Computed values

crystal	symmetry	system	method	remark	result
gas-phase dissociation SbMe⁻ → Sb⁻ + CH3	-	-	ωB97M-V//ωB97X-D3(BJ)	not checked against measurements	energy change on dissociation at 0 K 2.06 eV
TiN(111), with a full layer of O in the places of the next N, after adsorbing 6.5 Cl per nm²	-	reaction 1/2 Cl2(g) → Cl(surface), 0.93 nm² supercell	r²SCAN+rVV10	not checked against measurements; a rebuilt layer, which a real surface needn't reach	ΔEr averaged over coverage from 0 to this value -1.71 eV; avg. reaction energy, initial coverage 3.2 nm⁻², final coverage as stated -1.25 eV
gas-phase DEA reaction Al(GeH3)Cl2 + e⁻ → Al(GeH3)Cl⁻ + Cl	-	-	CCSD(T)//ωB97X-D3(BJ)	not checked against measurements	minimum energy thermochemically required for the reaction at 0 K 2.95 eV
interstitially incorporated Sc in amorphous Si3N4	-	most stable site in each amorphous cell, cell-averaged	DD-PBE0 on r²SCAN geometries	not checked against measurements; a learned potential made the glass; the guest binds to a flaw of the glass in some cells; charge or spin leaves the guest in some cells	E(+/0) - E_VBM 3.23 eV
3C-SiC	F-43m	B on C's site, charge -1, no free-carrier scattering, 1e20 defects/cm³	HSE06 (partly with r²SCAN force constants) + T-matrix and Boltzmann transport	the same calculation in r2SCAN missed its lab check on dopants that give free carriers; the defect's scattering is probably a little low; the change in the bonds probably reaches beyond the atoms calculated	LTC at 300 K with a 20 nm boundary MFP 37.5 W m⁻¹ K⁻¹; LTC at 300 K with a 100 nm boundary MFP 110 W m⁻¹ K⁻¹; LTC at 300 K with a 1000 nm boundary MFP 263 W m⁻¹ K⁻¹
dissociation of IrOCl3 into IrCl3 and O in the gas phase	-	-	PBE0-D3(BJ)//ωB97X-D3(BJ)	not checked against measurements	dissociation energy at 0 K 3.76 eV
protolytic elimination of C2H6 from Ga(C2H5)3 + HCl to form Ga(C2H5)2Cl in the gas phase	-	-	transition-state theory with Eckart tunneling on PBE0-D3(BJ)//ωB97X-D3(BJ)	the same calculation in ωB97M-V missed its lab check on rates	common logarithm of the high-pressure limiting rate coefficient in cm³ molecule⁻¹ s⁻¹ at 100 °C -13.5; common logarithm of the high-pressure limiting rate coefficient in cm³ molecule⁻¹ s⁻¹ at 200 °C -13.4; common logarithm of the high-pressure limiting rate coefficient in cm³ molecule⁻¹ s⁻¹ at 300 °C -13.3; common logarithm of the high-pressure limiting rate coefficient in cm³ molecule⁻¹ s⁻¹ at 400 °C -13.2
polar Pca2₁ ZrO2 with cation-site fractions of 12.5% Y and 6.25% Mo	-	0 GPa, Zr26Y4Mo2O64 quasirandom supercell, single configuration	DFT-LDA	not checked against measurements	mean high-frequency relative permittivity 5.60
Pd5AgP	P4/mmm	-	TASK	not checked against measurements	SF, summed over both spins 23.0 Å⁻²; average Fermi velocity 7.12 ×10⁵ m/s; electronic density of states at the Fermi energy, N(EF) 0.336 states/(eV atom)
MeOH adsorbed on bare amorphous InGaZnO4	-	non-dissociative adsorption, θ = 0.86 nm⁻²	r²SCAN+rVV10	one small patch, and a learned potential made the glass	closest bonding distance of adsorbate O to surface Zn 2.02 angstrom; minimum H···O distance of the O–H···O hydrogen bonds donated by the adsorbate 1.62 angstrom; largest O-H bond length change, adsorbed minus free molecule 0.056 angstrom; largest C-O bond length change, adsorbed minus free molecule 0.022 angstrom; largest C-H bond length change, adsorbed minus free molecule -0.007 angstrom
freestanding (100)-oriented monoclinic ZrO2 (P21/c) thin film with a thickness of 6 cation layers	-	Cl substituted for O at 2 Cl per O, 1 O replaced per 28 Å² on each face	r²SCAN+rVV10	not checked against measurements; the k-mesh can miss a band edge	VBM depth below the mean vacuum level of the two faces 7.84 eV; χ (mean of both faces) 4.63 eV; theoretical VBM–CBM gap (counting any surface states) 3.21 eV
Sc substituting for Al at the coincidence interface of Al3Sc(111) with N-terminated TiN(111)	-	one antisite atom per 0.87 nm², matched at 1:4 surface cells, rotated by 0°, TiN strained by -3.4% and -3.4%	DFT (PBEsol)	the same calculation in r2SCAN missed its lab check; an idealized interface, with no sites tried inside the TiN; the conductor would break within itself first	Rice–Wang ΔW_sep per antisite atom, antisite on the TiN fracture surface (negative = embrittling) -3.44 eV
PF* → F* + P* on the Si-terminated (011) facet of RhSi (MnP structure type, axes b < a < c)	-	-	optB88-vdW//rev-vdW-DF2	not checked against measurements	ΔE of reaction with adsorbates at infinite separation -1.15 eV
gaseous Cu(hfac)	-	name: (hexafluoroacetylacetonato)copper	ωB97M-V//ωB97X-D3(BJ)	not checked against measurements; the double hybrid and the other functionals disagree	vertical IP 9.32 eV; ionization energy (adiabatic) 8.91 eV
reaction Ta(N(CH3)2)5(g) + 2 SiH4(g) → TaSi2(s) + 5 CH3NCH2(g) + 13/2 H2(g)	-	-	ωB97M-V with measured sublimation enthalpies and rev-vdW-DF2's formation energy of the solid	this method missed its lab check	ΔH(298 K) of reaction 4.38 eV
cyclo[CH2CH2CH2CH2CH2CH] surface species on molybdenum (321)	-	-	rev-vdW-DF2	-	net atoms-in-molecules (AIM) charge of the adsorbate -0.42 e; ΔWF on adsorption, 1.11 nm² per adsorbate -0.62 eV; highest unscaled harmonic adsorbate frequency ω_max 2971 cm-1
HF-adsorbed Si(100) (θ = 5.1 HF/nm², clean starting surface: p(2×2), buckled dimers)	-	1.18 nm² supercell	rev-vdW-DF2//r²SCAN+rVV10	a rebuilt layer, which a real surface needn't reach; r2SCAN+rVV10 missed its lab check on level shifts	change in the vacuum level from the unmodified surface, with potentials aligned deep in the slab 0.30 eV
gas-phase dissociative ionization e⁻ + Ru(MeCp)H → Ru(MeCp)⁺ + H + 2 e⁻	-	-	PBE0-D3(BJ)//ωB97X-D3(BJ)	not checked against measurements	minimum energy thermochemically required for the reaction at 0 K 8.65 eV
thermal ALD of Rh on Rh(111) from [RhCl(PF3)2]2, then O3	-	doses: 10 Pa for 2 s then 100 Pa for 10 s, with 5 s purges	a mean-field microkinetic model on optB88-vdW//rev-vdW-DF2 (worse than guessing on published processes)	this model missed its lab check; no growth of Rh; that may be false, as this functional puts deposition too far uphill	net Rh gain per ALD cycle at a substrate temperature of 100 °C 0.00 atoms/nm²
wurtzite GaN with In on 8.33% of the cation sites	-	(0001) film at -3% biaxial strain, one quasi-random Ga44In4N48 cell	r²SCAN+rVV10	not checked against measurements	√(C33^D/ρ) 8.31 km/s
rutile TiO2 with 2 Ga for Ti and 2 Cl for O in 8 formula units	-	lowest arrangement found, stress-free, space group Cm, the ideal rutile cell's axes a ≤ b, single domain at 0 K and fixed strain	DFT (PBEsol)	the same calculation in r2SCAN+rVV10 missed its lab check; the cell is polar, so this may be a frozen ferroelectric's response; undoped rutile TiO2 comes out much too soft	lowest principal static dielectric constant 19.8; middle principal value of the diagonalised static permittivity tensor 44.9; largest principal static dielectric constant 50.0
one Sb atom on free-standing monolayer 1T-ZrS2 with one S vacancy in the upper face	-	at the transition state for passing through	r²SCAN+rVV10	-	vertical displacement from the sheet midplane, upward positive -1.14 angstrom; Bader charge of Sb -0.20 e; Hirshfeld moment on Sb 0.01 μ_B; total magnetic moment 1 μ_B; shortest Sb-S distance 2.60 angstrom; shortest Sb-Zr distance 2.87 angstrom
alpha-quartz SiO2	P3221	S on O's site next to a vacancy of O, net spin 0 μB at charge 0 and 1 μB at charge -1	HSE06 hybrid DFT	the same atoms are lower as another defect	E(0/-) - E_VBM 7.55 eV; E_CBM - E(0/-) 0.27 eV
In-Ga-Zn oxide (amorphous, 3:1:2 metal atomic ratio)	-	O atom (neighbours Ga at 1.91 Å (which has 4 O), Zn at 2.00 Å (4 O), Zn at 2.07 Å (4 O), In at 2.27 Å (5 O)), defect-free cell from quench 3, reconstructed into a lower-energy geometry, 1 eV spectral smearing, energy scale anchored to the experimental peak of ZnO	r²SCAN with half a core hole	not checked against measurements; a learned potential made the glass	O K-edge absorption cross section at the 1st of 2 peaks 1.12 Mb; X-ray absorption cross-section σ at the 2nd of 2 O K-edge peaks 1.29 Mb
In-Ga-Zn oxide (amorphous, 1:4:1 metal atomic ratio)	-	O atom (bonded to 3 Ga at 1.82 to 2.16 Å), defect-free, melt-quenched sample 2	HSE06 on r²SCAN geometries	such values missed their lab check; a learned potential made the glass	¹⁷O quadrupole coupling constant (C_Q) 7.14 MHz
AlN(0001) with every outermost Al atom capped, 75% by NH2 and 25% by NH3	-	butanal adsorbed, at a gas pressure of 10 Pa, in a 1.00 nm² simulation cell	transition-state theory on optB88-vdW//r²SCAN+rVV10	not checked against measurements; a lower, reacted state exists; the polar slab has an unscreened field	log10 of the equilibrium fractional coverage by the intact molecule at 250 °C, ignoring reactions -7.5
clean (110) surface of tungsten	-	reaction [C5H4N]* + Ru(EtCp)2 → EtCp* + [C5H4N]Ru(EtCp)* (Ru(EtCp)2 = bis(ethylcyclopentadienyl)ruthenium) at a full inhibitor layer of pyridine (bound by pyridine → C5H4N* + ½ H2; 4.7 per nm²), surface cell area 1.48 nm²	r²SCAN+rVV10	not checked against measurements; from a constrained structure, not a true saddle	ΔETS (vs. separated reactants) 5.10 eV; reaction barrier from the adsorbed state 5.86 eV
indium zinc oxide (amorphous, 1 In per 1 Zn)	-	In atom (neighbours O at 2.12, 2.15, 2.19, 2.26 and 2.32 Å; nearest metal Zn at 3.04 Å; 2.18 Å from the defect) with the most spin in its sphere at an O vacancy (charge +1; the missing O was bonded to 2 In and 3 Zn; nearest metals Zn at 1.9 Å, In at 2.2 Å, Zn at 2.4 Å, Zn at 2.6 Å and In at 2.6 Å)	LAK on r²SCAN geometries	not checked against measurements; a learned potential made the glass; it may ionize in a larger cell; the isotropic part lacks core polarization; this form is never the stable one in HSE06	¹¹⁵In Fermi contact hyperfine coupling 1727 MHz; principal ¹¹⁵In hyperfine coupling constant of least magnitude 1663 MHz; ¹¹⁵In hyperfine coupling tensor principal component (intermediate in magnitude) 1666 MHz; ¹¹⁵In A-tensor principal value (largest by absolute value) 1853 MHz
hydrogen-passivated Si0.5Ge0.5(100)-2×1 surface (one H on each dimer atom)	-	surface Si atom (bonded to H and 2 Ge, and to O of the adsorbate; 0.3 Å above the adsorbate-free surface's top heavy atom) beside reacted N2O (split into N2 (with no bond to the surface) and O (on Si)), surface coverage 0.82 nm⁻²	r²SCAN ΔSCF on r²SCAN+rVV10 geometries	one random arrangement of the alloy; other products may be lower	silicon 2p3/2 ionisation energy referred to the adsorbate-free surface's vacuum level after calibration against a single measured line 105.04 eV; Si 2p3/2 relative binding energy (substrate line set to zero) 1.09 eV; Si 2p3/2 CLS in the initial-state approximation, relative to the substrate peak 0.46 eV; Si 2p3/2 final-state shift vs. the substrate line 0.63 eV
gas-phase reaction Zr(vinyl)Cl3 → ZrHCl3 + C2H2	-	-	transition-state theory on CCSD(T)//PBE0-D3(BJ)	not checked against measurements; the saddle lies below the separated products	log10 of the high-pressure-limit unimolecular rate constant k∞ in s⁻¹ at 200 °C -5.5; log10 of the high-pressure-limit unimolecular rate constant k∞ in s⁻¹ at 300 °C -2.2; log10 of the high-pressure-limit unimolecular rate constant k∞ in s⁻¹ at 400 °C 0.1
a-TiO2 with an OH site density of 4.1 sites/nm²	-	reaction OH* + Hacac → acac* + H2O (Hacac = acetylacetone (enol)), at a gas pressure of 10 Pa, in a 1.46 nm² simulation cell	transition-state theory on optB88-vdW//r²SCAN+rVV10	r2SCAN+rVV10 missed its lab check on sticking probabilities; one patch of a glass that a learned potential made; with estimated vibrations	Ea(from adsorbed state, 250 °C) in the Arrhenius rate law 0.05 eV; base-10 logarithm of the unimolecular rate constant from the adsorbed state in s⁻¹ at 250 °C 12.4; log10 of the back-reaction rate constant in s⁻¹ at 250 °C 11.9; lg of the reactive collision probability at the surface at 250 °C -1.2
Zr3Al	Pm-3m	-	DFT (PBEsol)	not checked against measurements	energy of formation of a Schottky defect per formula unit in the dilute limit 8.73 eV; antisite pair formation energy (non-interacting defects) 1.76 eV; Al Frenkel defect formation energy per pair, non-interacting limit 6.29 eV